Calculated properties

Mn₂RuGa (P4/mmm), using the Mn₂FeGa cell parameters / MS2 / net magnetic moment 1.34 μB per atom [measured: Mn2RuGa (C1b, F-43m): saturation moment per atom 0.1 μB (cubic film)]
KF₅ (I4₁/amd) / optB88-vdW / computed smallest direct gap 0.987 eV
La3S4 (I-43d) / TM (remark: doubtful: it includes the strain energy of another functional's geometry) / formation energy -2.34 eV per atom [measured: formation enthalpy -401 kcal/mol (298 K)]
Hf₂TiSe₃Te₃ (P3m1) / rev-vdW-DF2 / formation energy -1.04 eV per atom